According to r²SCAN, ZrTi4 in I4/m has an average volume per atom of 18.5 Å^3/atom. At the r²SCAN level, Hf2ZnAl3 in R-3m shows an average volume per atom of 16.7 Å^3/atom. According to GGA-PBEsol, RuAl8 in I4/mmm has an average volume per atom of 15.3 Å^3/atom. At the PET-OMAD-S (machine-learned potential) level, Sc3Ru2PdIn3 in P-62m shows an average volume per atom of 18.5 Å^3/atom. According to GGA-PBEsol, Ru2CoAl3 in P4/mmm has an average volume per atom of 12.6 Å^3/atom. At the HSE level, Al8C2S5O3 in P1 shows an average volume per atom of 16.2 Å^3/atom. According to GGA-PBEsol, La2Ir2Ni in Immm has an average volume per atom of 20.4 Å^3/atom. At the MACE-MPA-0 (machine-learned potential) level, V6GaRh in Pm-3 shows an average volume per atom of 13.5 Å^3/atom. At the GGA-PBEsol level, YPt3As in I4mm shows an average volume per atom of 17.9 Å^3/atom. At the r²SCAN level, BaSr3Bi2S in I4mm shows an average volume per atom of 39.2 Å^3/atom. According to r²SCAN, Na4MoN2S2 in P-1 has an average volume per atom of 20.2 Å^3/atom. According to r2SCAN+D3(BJ), HfZr2S2TeSe3 in Cm has an average volume per atom of 25.6 Å^3/atom. At the r²SCAN level, RhAl8 in I4/mmm shows an average volume per atom of 15.3 Å^3/atom. According to GGA-PBEsol, Ti4AlSiN2 in P-6m2 has an average volume per atom of 12.4 Å^3/atom. According to HSE, Cu2CoBr4 in I-42m has an average volume per atom of 26.6 Å^3/atom. According to GGA-PBEsol, In2Ga2SeS3 in Fmm2 has an average volume per atom of 22.9 Å^3/atom. At the AM05 level, NiAu4 in I4/m shows an average volume per atom of 15.9 Å^3/atom. At the r²SCAN level, Cs3TcO4 in I-42m shows an average volume per atom of 24.2 Å^3/atom. At the GGA-PBEsol level, Sr2Ba3CdPb2Te8 in C2/m shows an average volume per atom of 36.7 Å^3/atom. According to N12, NaAl2TaO6 in R-3 has an average volume per atom of 10.8 Å^3/atom. At the r²SCAN level, Ba2PtCuZn6 in R-3m shows an average volume per atom of 21.8 Å^3/atom. At the PET-OMat-S (machine-learned potential) level, InGa3Al2As6 in C2 shows an average volume per atom of 24.6 Å^3/atom. According to GGA-PBEsol, Sn3PbSSe2Te in I4/mmm has an average volume per atom of 27.5 Å^3/atom. According to HSE06+D3, BiIn2SbTe6 in Pm has an average volume per atom of 32.3 Å^3/atom.